Calculated properties

r2SCAN+rVV10 predicts that BaSb2P in C2/m has a C46 of -7.3 GPa.

r2SCAN meta-GGA predicts that Sc6PdS4 in Cmcm has a C44 of 45.2 GPa, a C55 of 52.9 GPa and a C66 of 76.9 GPa.

r2SCAN meta-GGA gives Mo5V4Ta in P4/mmm a C11 of 392 GPa, a C12 of 157 GPa, a C13 of 159 GPa, a C33 of 402 GPa, a C44 of 40.6 GPa and a C66 of 41.5 GPa.

r2SCAN meta-GGA gives Y3AsO7 in Cmcm a C44 of 120 GPa, a C55 of 111 GPa and a C66 of 84.5 GPa.

r2SCAN meta-GGA gives Zn2Co3Ti2 in R-3m a C11 of 224 GPa, a C12 of 78.8 GPa, a C13 of 70.9 GPa, a C33 of 239 GPa, a C44 of 22.3 GPa and a C14 of 13.7 GPa.

r2SCAN meta-GGA predicts that Fe2Al3Si3 in P21/c has a C11 of 289 GPa, a C12 of 105 GPa, a C13 of 78.8 GPa, a C22 of 248 GPa, a C23 of 86.3 GPa and a C33 of 345 GPa.

r2SCAN meta-GGA predicts that Sc5ZrRu6 in Immm has a C11 of 242 GPa, a C12 of 92.7 GPa, a C13 of 141 GPa, a C22 of 288 GPa, a C23 of 93.7 GPa and a C33 of 242 GPa.

r2SCAN+rVV10 gives Sr2ZnBi2 in Ibam a C44 of 14.2 GPa, a C55 of 21.6 GPa and a C66 of 17.5 GPa.